formula, case, functional, remark, "on-site magnetic moment of Se in the +1 charge state, integrated over the PAW sphere [Bohr magnetons]"
rutile germanium dioxide, Se atom occupying an O lattice site, r²SCAN, this charge state isn't settled, 0.48